DFT results

| crystal | symmetry | system | theory | remark | result |
|---|---|---|---|---|---|
| Zr2CO | R3m, no. 160 | lattice fixed to that of Ti2CO | LDA | - | density of states within about 0.2 eV of the Fermi energy 0.150 states/eV per atom; avg. Fermi velocity vF 5.680 10⁵ m/s |
| TiAu3 | P4/mmm, no. 123 | - | r²SCAN | - | density of states within about 0.2 eV of the Fermi energy 0.703 states/eV per atom; avg. Fermi velocity vF 4.807 10⁵ m/s |
| W2CoNi | Pmm2, no. 25 | - | HSE | - | density of states within about 0.2 eV of the Fermi energy 0.479 states/eV per atom; avg. Fermi velocity vF 5.379 10⁵ m/s; polycrystalline shear modulus in the Voigt-Reuss-Hill approximation 90.56 GPa; polycrystalline Young's modulus (Hill) 247.0 GPa; Poisson's ratio νH in the Hill approximation 0.364; longitudinal wave velocity of the polycrystalline aggregate 5.184 km/s |
| Gd3ScO | Pm-3m, no. 221 | under 6 GPa pressure | HSE | not the ground state | density of states within about 0.2 eV of the Fermi energy 0.832 states/eV per atom; spin polarization around the Fermi energy 8.41 %; largest atomic spin magnetic moment 7.181 Bohr magnetons |
| Fe2CoPt2Ni | P4mm, no. 99 | - | GGA-PBEsol | - | density of states within about 0.2 eV of the Fermi energy 1.008 states/eV per atom; spin polarization around the Fermi energy -64.06 %; polycrystalline shear modulus in the Voigt-Reuss-Hill approximation 110.3 GPa; polycrystalline Young's modulus (Hill) 285.5 GPa; elastic stiffness c11 441.6 GPa; elastic stiffness c12 94.05 GPa |
| TaRhNi4 | F-43m, no. 216 | (001) biaxial strain, ε = -0.75% | BLYP | - | density of states within about 0.2 eV of the Fermi energy 1.210 states/eV per atom; elastic strain energy 1.514 meV/atom; mean in-plane stress (negative in compression) -2.518 GPa |
| CaPdAl6 | P4/mmm, no. 123 | (001) biaxial strain, ε∥ = -2.4%, ε⊥ = 0 | vdW-DF-cx | - | density of states within about 0.2 eV of the Fermi energy 0.287 states/eV per atom; elastic strain energy 11.97 meV/atom; mean in-plane stress (negative in compression) -4.400 GPa |
| Sc2GaAl3 | R-3m | - | BEEF-vdW | - | density of states within about 0.2 eV of the Fermi energy 0.584 states/eV per atom |
| WRu2Cu | Cmcm, no. 63 | - | r2SCAN+SOC | - | density of states within about 0.2 eV of the Fermi energy 0.701 states/eV per atom |
| Ni5PTe2 | I4/mmm | on the lattice of Ni5AsTe2 | HSE | - | density of states within about 0.2 eV of the Fermi energy 0.412 states/eV per atom |
| NaAlVO4 | I-4, no. 82 | - | GGA-PBEsol | - | density of states within about 0.2 eV of the Fermi energy 0.657 states/eV per atom; spin polarization around the Fermi energy 100 %; largest atomic spin magnetic moment 0.770 Bohr magnetons |
| AuAl | Pm-3m, no. 221 | - | optB88-vdW | - | density of states within about 0.2 eV of the Fermi energy 0.383 states/eV per atom; avg. Fermi velocity vF 10.23 10⁵ m/s |
| Ca2PdPtN2 | Pmmm, no. 47 | - | LDA | - | density of states within about 0.2 eV of the Fermi energy 0.358 states/eV per atom |
| Pd2In3 | P-3m1 | -2% uniaxial strain along [11-20] | TASK | - | density of states within about 0.2 eV of the Fermi energy 0.255 states/eV per atom |
| ZrPdCu | I4mm, no. 107 | - | HSE | - | density of states within about 0.2 eV of the Fermi energy 0.362 states/eV per atom; avg. Fermi velocity vF 5.477 10⁵ m/s |
| Cr3Si-type V3Ge | - | under +1.2% shear between [001] and [110] | GGA-PBEsol | - | density of states within about 0.2 eV of the Fermi energy 1.543 states/eV per atom; elastic strain energy 0.016 meV/atom; shear stress τ 0.371 GPa |